Calculated properties

| Crystal | System | Functional | Remark | ⁶⁷Zn C_Q [MHz] |
|---|---|---|---|---|
| In-Zn-O in the amorphous phase (In:Zn at. ratio 2:1) | Zn atom (bonded to 4 O at 1.95 to 2.14 Å), defect-free, melt-quenched sample 7 | HSE06 on r2SCAN geometries | such values missed their lab check; a learned potential made the glass | 33.2 |